| Compound | Space group | System | Method | Remark | Result |
|---|---|---|---|---|---|
| TiSiC2 | No. 115 | - | PBEsol | doubtful: the gap is so narrow that the bands may be inverted | me* 0.44 m_e |
| Pt9CrSc2 | No. 123 | neutral V_Pt defect (site 1 of 4), 24-site supercell | r2SCAN+rVV10 | - | average DOS within approximately ±0.4 eV of the Fermi level 0.747 states/eV per atom; spin polarisation near the Fermi level 26.85 %; total spin moment per cell 4.376 Bohr magnetons; max. atomic spin moment ms 3.174 Bohr magnetons |
| Zr3Co2In3 | P31m | - | r2SCAN | - | lattice constant a 7.258 Å; lattice parameter c 3.297 Å |
| Sr2PtZn | Amm2 | Hg substituting for Zn, 1 in 6 | r2SCAN | - | lattice constant a 4.471 Å; cell length b 4.513 Å; lattice parameter c 11.43 Å; mean dopant–neighbour distance over the 2 closest atoms 2.853 Å; ΔV_atom/V_atom 0.775 % |
| Ag3PdSc3O8 | No. 12 | neutral V_Sc defect (site 1 of 2), 30-site supercell | OFR2 | - | total spin moment per cell 3 Bohr magnetons; max. atomic spin moment ms 0.320 Bohr magnetons |
| TiSn3S6Te2 | P3m1 | neutral S vacancy (site 5 of 6), 36-atom cell | LDA | - | average DOS within approximately ±0.4 eV of the Fermi level 0.283 states/eV per atom |
| Ag2SbAlTe4 | I-4 | Zn substituting for Ag (site 2 of 2), 1 in 10 | r2SCAN+rVV10 | doubtful: it relaxed to a cell whose proportions differ from the given one's by over 8% | substitution energy E_sub -0.3 eV |
| ZnAu2PtSc4 (11-20) | No. 166 | 9.4 Å thick film | r2SCAN+SOC | doubtful: it includes the strain energy of another functional's geometry | γ_surf 1.3 J/m^2 |